First-principles data

formula & space group & theory & principal EFG component V$_{zz}$ at the Pt site [×10²¹ V/m²] & η of the EFG at Pt \\
\hline
La$_{3}$Pt$_{6}$Zn$_{2}$ & No. 229 & DFT (r2SCAN) & 36.7 & 0.15 \\